Calculated properties

formula & symmetry & case & functional & remark & result \\
\hline
orthorhombic Ba1 Mg1 O2 & No. 63 & N$_\text{O}$, site 4c at 0 0.69 0.25 & r2SCAN with HSE06 band edges & - & zero phonon line (hole capture at charge -1) 2.59 eV; relaxation energy (hole capture at charge -1) 0.89 eV; mean phonon energy (hole capture at charge -1) 44 meV; lower bound on the Huang Rhys factor (hole capture at charge -1) 20.1; classical barrier to nonradiative capture (hole capture at charge -1) 0.81 eV; emission peak if radiative (hole capture at charge -1) 1.70 eV \\
aluminum antimonide & - & Sb$_\text{Al}$ & r2SCAN+rVV10 with HSE06 band edges & - & zero phonon line (hole capture at charge 0) 0.90 eV; relaxation energy (hole capture at charge 0) 0.12 eV; mean phonon energy (hole capture at charge 0) 29 meV; classical barrier to nonradiative capture (hole capture at charge 0) 1.32 eV; emission peak if radiative (hole capture at charge 0) 0.79 eV; emission width at 300 K (hole capture at charge 0) 0.19 eV \\
triclinic N2 O1 Zr2 & No. 1 & C$_\text{O}$, site 1a at 0.29 0.3 0.82 & r2SCAN with HSE06 band edges & further charges may be stable & zero phonon line (electron capture at charge +3) 1.36 eV; relaxation energy (electron capture at charge +3) 0.56 eV; mean phonon energy (electron capture at charge +3) 103 meV; lower bound on the Huang Rhys factor (electron capture at charge +3) 5.4; classical barrier to nonradiative capture (electron capture at charge +3) 0.29 eV; emission peak if radiative (electron capture at charge +3) 0.80 eV \\
cubic diamond (carbon) & - & Na$_\text{i}$ & r2SCAN with HSE06 band edges & further charges may be stable & zero phonon line (hole capture at charge 0) 3.81 eV; relaxation energy (hole capture at charge 0) 1.16 eV; mean phonon energy (hole capture at charge 0) 61 meV; lower bound on the Huang Rhys factor (hole capture at charge 0) 19.0; classical barrier to nonradiative capture (hole capture at charge 0) 1.52 eV; emission peak if radiative (hole capture at charge 0) 2.65 eV \\